First-principles data

Compound & Case & Functional & Remark & C_Q(⁶⁷Zn) [MHz] & Electric-field-gradient (EFG) asymmetry η \\
\hline
low-density non-crystalline InGaZnO$_4$ (mass density 5.53 g/cm³) & Zn atom (bonded to 4 O; 2.81 Å from the defect) at interstitial H (charge +1; as a hydroxyl; nearest metals Zn at 2.3 Å, Ga at 2.4 Å, Zn at 2.8 Å, Zn at 2.9 Å and Zn at 3.1 Å) & r²SCAN & such values missed their lab check; a learned potential made the glass & 13.9 & 0.47 \\